Calculated properties

orthorhombic LiMoPO₅ [Pnma], biaxial ε_∥ = +0.5%, (100) plane by LDA => DOS within ~0.4 eV of E_F 0.275 states/eV per atom, spin polarisation near the Fermi level 11.00 %, maximum atom-resolved spin moment 0.742 Bohr magnetons, energy relative to the unstrained structure 0.588 meV per atom, mean in-plane stress (negative in compression) 1.480 GPa
trigonal Nb₂W₂S₇Se [P3m1], uniaxially strained by +3% along [11̄00], zero transverse strain by GFN1-xTB (tight binding) => DOS within ~0.4 eV of E_F 0.527 states/eV per atom, energy relative to the unstrained structure 6.731 meV per atom, σ_uniaxial (tensile > 0) 4.048 GPa
Mo3P [I-42m] by LAK => DOS within ~0.4 eV of E_F 0.649 states/eV per atom
NiSnSe [P213] by LDA => DOS within ~0.4 eV of E_F 0.379 states/eV per atom
TaNbC2 [R-3m] by LDA (VWN) => DOS within ~0.4 eV of E_F 0.342 states/eV per atom
tetragonal Ag [I4/mmm] by GGA-PBE => DOS within ~0.4 eV of E_F 0.282 states/eV per atom
AgMn4O8 [R-3m] by GGA-PBEsol (remark: doubtful) => DOS within ~0.4 eV of E_F 0.327 states/eV per atom, spin polarisation near the Fermi level -96.24 %
monoclinic TaW₃Si₈ [C2/m] by GGA-PBE => DOS within ~0.4 eV of E_F 0.210 states/eV per atom
C36 NbCo₂, under an applied pressure of 20 GPa by LAK => DOS within ~0.4 eV of E_F 1.246 states/eV per atom
FeNi2O4 [Fd-3m], -2.25% biaxial strain in the (001) plane by MS2 (remark: doubtful) => DOS within ~0.4 eV of E_F 0.708 states/eV per atom
orthorhombic TiTaNbN₃ [Pmm2] by TPSS => DOS within ~0.4 eV of E_F 0.432 states/eV per atom
Sn4S4SeTe3 [R3m] by GGA-PBE => DOS within ~0.4 eV of E_F 0.258 states/eV per atom
TaMo2Co8Ni [Pmm2] by GGA-PBEsol => DOS within ~0.4 eV of E_F 0.943 states/eV per atom, maximum atom-resolved spin moment 0.001 Bohr magnetons
ZrNb5N6 [R32], at 3 GPa by GGA-PBEsol => DOS within ~0.4 eV of E_F 0.278 states/eV per atom
orthorhombic Si₇Ge₃Sn₄ [Imm2], ε_[010] = +0.5%, uniaxial by GGA-PBEsol => DOS within ~0.4 eV of E_F 0.107 states/eV per atom, energy relative to the unstrained structure 0.208 meV per atom, σ_uniaxial (tensile > 0) 0.465 GPa
cubic Co₃NiV₈ [Pm3̄m] by revPBE => DOS within ~0.4 eV of E_F 1.558 states/eV per atom
ZrTiH2 [Pm], +0.75% biaxial strain in the (001) plane by GGA-PBE => DOS within ~0.4 eV of E_F 0.647 states/eV per atom, energy relative to the unstrained structure 0.742 meV per atom, mean in-plane stress (negative in compression) 1.516 GPa
cubic MnCoS [F4̄3m] by revPBE => DOS within ~0.4 eV of E_F 0.639 states/eV per atom, spin polarisation near the Fermi level 94.98 %, maximum atom-resolved spin moment 3.260 Bohr magnetons
hexagonal Ta₃Al₃C₅ [P6₃/mmc] by GGA-PBEsol => DOS within ~0.4 eV of E_F 0.257 states/eV per atom
trigonal Ti₃MoS₇Se [P3m1] by LDA (VWN) => DOS within ~0.4 eV of E_F 0.368 states/eV per atom
Cu3O2Se [P-6m2] by GGA-PBEsol (remark: doubtful) => DOS within ~0.4 eV of E_F 0.517 states/eV per atom
monoclinic HfZr₂CN₂ [C2/m], biaxial ε_∥ = -0.5%, (001) plane by GGA-PBEsol => DOS within ~0.4 eV of E_F 0.269 states/eV per atom, energy relative to the unstrained structure 1.033 meV per atom, mean in-plane stress (negative in compression) -2.644 GPa
trigonal HfTiVN₃ [P3̄m1] by optB88-vdW => DOS within ~0.4 eV of E_F 0.561 states/eV per atom
trigonal Pb₂Si₄CGe₅ [P3m1] by r²SCAN => DOS within ~0.4 eV of E_F 0.305 states/eV per atom
rhombohedral Nb₂S₂TeSe [R3m], biaxial ε_∥ = +1.5%, (0001) plane by PBE+D3(BJ) => DOS within ~0.4 eV of E_F 0.738 states/eV per atom, mean in-plane stress (negative in compression) 3.047 GPa
Y2Zn17 [R-3m] by LDA => DOS within ~0.4 eV of E_F 0.230 states/eV per atom
monoclinic Bi₅SbAs₆ [Cm] by GGA-PBEsol => DOS within ~0.4 eV of E_F 0.187 states/eV per atom
Hf6C5 [C2/m] by r²SCAN => DOS within ~0.4 eV of E_F 0.211 states/eV per atom
MnTe2 [Pa-3], +3% biaxial strain in the (110) plane by LAK => DOS within ~0.4 eV of E_F 0.549 states/eV per atom, spin polarisation near the Fermi level 5.65 %, maximum atom-resolved spin moment 4.044 Bohr magnetons; vs measured: unstrained MnTe2 (pyrite, Pa-3): ordered moment 5 μB (for Mn)
monoclinic Ti₂NbMoS₈ [C2/m] by GGA-PBE => DOS within ~0.4 eV of E_F 0.472 states/eV per atom
monoclinic W₂Mo₂Se₃Te₅ [Pm], biaxial ε_∥ = +0.75%, (001) plane by r²SCAN+rVV10 => DOS within ~0.4 eV of E_F 0.259 states/eV per atom
NbMo3S7Se [Pm], -3% biaxial strain in the (001) plane by r²SCAN+rVV10 => DOS within ~0.4 eV of E_F 0.307 states/eV per atom